Hf5In [P-62m, No. 189]
functional: PBEsol
ΔE_f: -0.08 eV atom⁻¹